DFT results

Ia-3 In2O3 containing 1.9×10²¹ Se atoms/cm³ in place of 4.17% of the O atoms (periodic charge-neutral doping, pristine r2SCAN lattice constants, SOC not included) was studied in LAK on r²SCAN geometries (remark: not checked against measurements), where its theoretical mean energy of the Se p level in the gap (above the valence band edge) equals 0.53 eV, its theoretical bottom of the Se p level in the gap (above the valence band edge) equals 0.13 eV, its theoretical top of the Se p level in the gap (above the valence band edge) equals 0.77 eV, its filling of the Se p level in the gap equals 100 % and its share on Se of the Se p level in the gap equals 28 %.